Calculated properties

amorphous multicomponent oxide with In, Ga and Zn cations in a mole ratio of 1:3:2, O atom (bonded to 2 Ga and 1 Zn at 1.85 to 1.98 Å) (the lower in coupling of 2 such), defect-free quenched configuration #1 by r2SCAN with semicore states (remark: such values missed their lab check; a learned potential made the glass) → quadrupole coupling C_Q of ¹⁷O 4.25 MHz
non-crystalline InGaZnO4, In atom (bonded to 5 O; 3.45 Å from the defect) at an O vacancy (charge 0; the missing O was bonded to 2 Ga and 1 Zn; nearest metals Ga at 1.4 Å, Ga at 1.5 Å, Zn at 2.8 Å, In at 2.9 Å and In at 3.4 Å) by r²SCAN (remark: not checked against measurements; a learned potential made the glass; includes a lasting rearrangement of the glass; with the core hole its sign may differ) → initial-state In 1s binding-energy shift (relative to its element's mean in the defect-free film) 0.05 eV, initial-state In 1s binding-energy shift (relative to the same atom without the defect) -0.36 eV
the reaction SiH4* + Cl* → SiH3* + HCl* on Ru/Si-terminated CsCl-type RuSi(110) by optB88-vdW//rev-vdW-DF2 (remark: the same calculation in rev-vdW-DF2 missed its lab check; no saddle was found on the path; the top lies below the separated reactants or products) → energy of the proposed path's top above the separately adsorbed reactants 0.63 eV
AlH(CH3)2Cl adsorbed on RhAl(110) exposing both Al and Rh atoms by r2SCAN+rVV10//rev-vdW-DF2 (remark: the same calculation in rev-vdW-DF2 missed its lab check; a bond is so stretched that an adsorbate may be little more than its pieces; some starts fell apart, so it may be short-lived) → formation energy (against Al(s), CH4(g), HCl(g) and H2(g)) -2.26 eV
hexagonal TaSi2 in P6_222, interstitial Zn (Zn_{i}) diffusion by r²SCAN (remark: not checked against measurements) → migration barrier (along [100]) 0.85 eV, migration barrier (in all three dimensions) 1.54 eV, solution energy at the highest saddle (against bulk Zn) 4.78 eV
decomposition of surface-bound MoO2Cl2 to surface-bound MoOCl2 and O on Mo(110) with 5.3 coadsorbed H atoms per nm², 1.12 nm² surface supercell by harmonic transition-state theory on r2SCAN+rVV10//rev-vdW-DF2 (remark: the same calculation in rev-vdW-DF2 missed its lab check on clean surfaces' barriers; it may split as it lands; may be too fast, as any rise to the separated fragments isn't counted) → log10 of the forward rate constant in s⁻¹ (200 °C) 9.9, log10 of the forward rate constant in s⁻¹ (300 °C) 10.5, log10 of the forward rate constant in s⁻¹ (400 °C) 10.9
gaseous Si(iPr)F2, name: difluoro(isopropyl)silicon by r2SCAN-D4//ωB97X-D3(BJ) (remark: this method's mean absolute error is over its lab check's limit) → adiabatic electron affinity 1.48 eV
(0001) surface of β-Si3N4 with OH and NH coverages of 6.0 and 6.0 nm⁻², N atom (in C6H18HfN3; bonded to 2 C and Hf; one of 3 alike) of the adsorbed product of the step O-H* + Hf(NMe2)4 → O-Hf(NMe2)3* + HNMe2, at a coverage of 0.67/nm² by PBEsol ΔSCF on r2SCAN+rVV10 geometries (remark: not checked against measurements; the surface is metastable, as it has a lower form; the product may have lower forms) → core-level N 1s binding-energy shift (relative to N bonded to 2 C and Hf in gaseous Hf(NMe2)4) 0.31 eV
amorphous multicomponent oxide with In, Ga and Zn cations in a mole ratio of 2:1:1, O atom (bonded to 1 In, 1 Ga and 2 Zn; 2.81 Å from the defect) at interstitial H (charge -1; as a hydroxyl; nearest metals In at 2.6 Å, Zn at 2.6 Å, In at 2.6 Å, In at 2.6 Å and Zn at 2.7 Å) by r²SCAN (remark: not checked against measurements; a learned potential made the glass; it may ionize in a larger cell; metals trap two of the electrons, and in HSE06 such forms are almost never as stable as charge +1; without the cell's charged background, about 0.2 eV higher per unit of positive charge; with the core hole its sign may differ) → initial-state O 1s binding-energy shift (relative to its element's mean in the defect-free film) 0.40 eV, initial-state O 1s binding-energy shift (relative to the same atom without the defect) 0.05 eV
reaction Rh(cyclo[CCH2CH2CHCHCH2CH2CH])(EtCp)* → Rh(EtCp)* + cyclo[CCH2CH2CHCHCH2CH2CH]* on Rh(211) by RPBE//rev-vdW-DF2 (remark: this method puts whole depositions too far uphill) → reaction energy (each species adsorbed separately) -1.07 eV
NH2-terminated α-cristobalite SiO2(101) (4.9 NH2/nm²), band of the twist of NH2 bonded to Hf and Si (mixed with the wag of NH2 bonded to Hf and Si; the lower in wavenumber of 2 such; one mode per cell) at the reacting site after the step N-H* + HfCl4 → N-HfCl3* + HCl, 1.6 nm² supercell by HSE06-D3(BJ) (remark: not checked against measurements; one of several forms of this termination; the product may have lower forms) → infrared intensity (per cell, field normal to the surface) 55 km/mol
F in an interstitial site at the commensurate NiAl(110)/3C-SiC(111) interface with Si termination on the SiC side, area per solute 1.16 nm², supercell with 10:14 surface cells, rotation angle 10.9°, in-plane strains in SiC of 1.4% and -0.6% by RPBE (remark: not checked against measurements; an idealized interface, with no sites tried inside the SiC) → segregation energy from an interstitial site in bulk NiAl (negative if bound) (most stable site) -2.57 eV
wurtzite GaN, vacancy–Fe complex (V_{N}–Fe_{Ga}), charge 0, spin 2, about Cs symmetry, nucleus: Ga with 4 N at 1.92 to 1.96 Å, 3.16 Å from the atom with the most spin, mean of 4 alike by PBEsol on HSE06 geometries → quadrupole coupling eQVzz/h of ⁶⁹Ga -6.23 MHz, net spin on the atom (in its Voronoi cell) 0.012 electrons
defect complex of Sn_In and H near the interface of amorphous HfO2 on amorphous In3GaZn2O8, depth in a-In3GaZn2O8 = 3.1 Å, relative to interface 1 by HISS (remark: one site in one model; shallow levels aren't counted) → stable charge across the gap of amorphous In3GaZn2O8 2 e
the aqueous cleavage of the Si-O bond of Si(CH3)(OH)2-OSiH3 (a cluster model of a low-k organosilicate) by water (helped by F⁻), 3 further explicit waters, etchant at 1 mol/L, associative path by ωB97M-V/C-PCM//B3LYP-D4 (remark: this method missed its lab check; the change with temperature is unreliable; a lower path may exist) → log10 of the Eyring rate per bond in s⁻¹ (80 °C, 1 mol/L of etchant) -2.6
gas-phase reaction Sn(OtBu)2 → Sn(OH)(OtBu) + Me2C=CH2 by transition-state theory on r2SCAN-D4//PBE0-D3(BJ) (remark: not checked against measurements) → log10 of the high-pressure rate constant in s⁻¹ (200 °C) -10.7, log10 of the high-pressure rate constant in s⁻¹ (300 °C) -6.4, log10 of the high-pressure rate constant in s⁻¹ (400 °C) -3.4
otherwise H-covered Ge(110), reaction PH3(g) → PH2* + H* (dissociative adsorption) at two bonded surface atoms (bare Ge and bare Ge), 1.36 nm² cell by transition-state theory on r2SCAN+rVV10 (remark: this method missed its lab check on barriers) → log10 of the rate of crossing the barrier in s⁻¹ (from the gas at 1 Torr, per free site, 300 °C) 2.5, log10 of the rate of crossing the barrier in s⁻¹ (from the gas at 1 Torr, per free site, 400 °C) 2.4, log10 of the rate of crossing the barrier in s⁻¹ (from the gas at 1 Torr, per free site, 500 °C) 2.4, log10 of the rate constant of crossing the barrier in s⁻¹ (from the adsorbed state, 300 °C) 5.8, log10 of the rate constant of crossing the barrier in s⁻¹ (from the adsorbed state, 400 °C) 6.8, log10 of the rate constant of crossing the barrier in s⁻¹ (from the adsorbed state, 500 °C) 7.5
clean copper (111) surface, RuO4 adsorbed on a full inhibitor layer of diethyl sulfide (bound by Et2S → C4H9S* + ½ H2; 2.7 per nm²), supercell area 1.48 nm², p_gas = 10 Pa by transition-state theory on optB88-vdW//r2SCAN+rVV10 (remark: not checked against measurements; the inhibitors move aside, over an unknown barrier; with estimated vibrations) → log10 of the equilibrium fractional coverage by the intact molecule, ignoring reactions (250 °C) 0.0
amorphous multicomponent oxide with In, Ga and Zn cations in a mole ratio of 3:1:2, O atom (bonded to 1 In, 2 Ga and 1 Zn; 2.94 Å from the defect) at an O vacancy holding one H (charge -1; as H on metal; the missing O was bonded to 2 In, 1 Ga and 1 Zn; nearest metals Ga at 1.9 Å, Zn at 1.9 Å, In at 2.1 Å, In at 2.3 Å and In at 3.7 Å) by HSE06 on r2SCAN geometries (remark: such values missed their lab check; a learned potential made the glass; metals trap two of the electrons, and in HSE06 such forms are almost never as stable as charge +1; the sign means little, as η is near 1) → quadrupole coupling C_Q of ¹⁷O -2.45 MHz
gas-phase dissociative ionization e⁻ + HNEt2 → NEt2 + H⁺ + 2 e⁻, parent molecule: diethylamine by ωB97M-V//ωB97X-D3(BJ) → thermochemical threshold energy at 0 K 17.38 eV
non-crystalline In-Ga oxide of metal composition In:Ga = 1:5, O atom (of a hydroxyl; neighbours Ga at 2.07 Å (which has 5 O), In at 2.24 Å (6 O), In at 2.26 Å (6 O); H at 0.978 Å; 0.98 Å from the defect) at interstitial H (charge +1; as a hydroxyl; nearest metals In at 2.4 Å, Ga at 2.5 Å, In at 2.6 Å, Ga at 3.0 Å and Ga at 3.4 Å) by HSE06 on r2SCAN geometries (remark: such values missed their lab check; a learned potential made the glass) → quadrupole coupling C_Q of ¹⁷O -5.24 MHz, field-gradient asymmetry η 0.25
an isolated pair of neutral Ar and Sn atoms, lowest electronic state found, head-on collision, by centre-of-mass energy by scalar-relativistic MP2 (remark: not checked against measurements) → distance of closest approach (at 1 eV) 2.335 Å, distance of closest approach (at 3 eV) 2.051 Å, distance of closest approach (at 10 eV) 1.728 Å, distance of closest approach (at 30 eV) 1.435 Å, distance of closest approach (at 100 eV) 1.109 Å, distance of closest approach (at 300 eV) 0.833 Å
gas-phase dissociative ionization e⁻ + HfMe(NMe2) → Hf(NMe2)⁺ + CH3 + 2 e⁻ by ωB97M-V//ωB97X-D3(BJ) (remark: not checked against measurements; the spin-orbit correction may lower a closed shell slightly too much) → thermochemical threshold energy at 0 K 8.92 eV
O-deficient, Sc-doped monoclinic HfO2 (P21/c), 18.8% of cation sites holding Sc and 4.69% of O sites empty for charge neutrality, σ = 0, single SQS configuration, Hf26Sc6O61 by HSE06 (remark: not checked against measurements) → mean optical permittivity 4.14